First-principles data

HfSb2O6 [#143] by r2SCAN with spin-orbit coupling → spin splitting at the top of the valence band with the r2SCAN meta-GGA 1 meV, valence-band-edge Rashba constant calculated with r²SCAN 0.05 eV Å, fraction of the valence-band-edge spin texture along a single axis (r2SCAN) 49 %, CBM spin splitting (r2SCAN) 164 meV, valley splitting at the valence band maximum (r2SCAN) 0.000 meV
NaTa(BO3)2 [#148] by r2SCAN with spin-orbit coupling → spin splitting at the top of the valence band with the r2SCAN meta-GGA 0.000 meV, valence-band-edge Rashba constant calculated with r²SCAN 0.00 eV Å, CBM spin splitting (r2SCAN) 0.000 meV, r2SCAN Rashba coefficient α_R at the CBM 0.00 eV Å, valley splitting at the valence band maximum (r2SCAN) 0.000 meV
LiBa2AgH6 [#123] by r2SCAN with spin-orbit coupling → spin splitting at the top of the valence band with the r2SCAN meta-GGA 0.000 meV, valence-band-edge Rashba constant calculated with r²SCAN 0.00 eV Å, CBM spin splitting (r2SCAN) 0.000 meV, r2SCAN Rashba coefficient α_R at the CBM 0.00 eV Å, valley splitting at the valence band maximum (r2SCAN) 0.000 meV
Sb2TeSe2 [#8] by r2SCAN with spin-orbit coupling → spin splitting at the top of the valence band with the r2SCAN meta-GGA 46 meV, CBM spin splitting (r2SCAN) 2 meV, r2SCAN Rashba coefficient α_R at the CBM 0.09 eV Å, single-axis share of the spin texture at the conduction band minimum in r²SCAN 74 %, overall single-axis fraction of the CBM spin texture (r2SCAN) 74 %
Rb2BiInBr6 [#87] by r2SCAN with spin-orbit coupling → spin splitting at the top of the valence band with the r2SCAN meta-GGA 0.000 meV, valence-band-edge Rashba constant calculated with r²SCAN 0.00 eV Å, CBM spin splitting (r2SCAN) 0.000 meV, r2SCAN Rashba coefficient α_R at the CBM 0.00 eV Å, valley splitting at the valence band maximum (r2SCAN) 0.000 meV
Tl5S2I [#140] by r2SCAN with spin-orbit coupling → spin splitting at the top of the valence band with the r2SCAN meta-GGA 0.000 meV, valence-band-edge Rashba constant calculated with r²SCAN 0.00 eV Å, CBM spin splitting (r2SCAN) 0.000 meV, r2SCAN Rashba coefficient α_R at the CBM 0.00 eV Å, valley splitting at the valence band maximum (r2SCAN) 0.000 meV
AlGeTe3 [R-3] by r2SCAN with spin-orbit coupling → spin splitting at the top of the valence band with the r2SCAN meta-GGA 0.000 meV, valence-band-edge Rashba constant calculated with r²SCAN 0.00 eV Å, CBM spin splitting (r2SCAN) 0.000 meV, r2SCAN Rashba coefficient α_R at the CBM 0.00 eV Å, valley splitting at the valence band maximum (r2SCAN) 0.000 meV
Cu3GaBr2Cl4 [#157] by r2SCAN with spin-orbit coupling → spin splitting at the top of the valence band with the r2SCAN meta-GGA 2 meV, valence-band-edge Rashba constant calculated with r²SCAN 0.03 eV Å, CBM spin splitting (r2SCAN) 1 meV, r2SCAN Rashba coefficient α_R at the CBM 0.06 eV Å, single-axis share of the spin texture at the conduction band minimum in r²SCAN 50 %
aurous chloride (AuCl) [#141] by r2SCAN with spin-orbit coupling → spin splitting at the top of the valence band with the r2SCAN meta-GGA 0.000 meV, valence-band-edge Rashba constant calculated with r²SCAN 0.00 eV Å, CBM spin splitting (r2SCAN) 0.000 meV, r2SCAN Rashba coefficient α_R at the CBM 0.00 eV Å, valley splitting at the valence band maximum (r2SCAN) 0.000 meV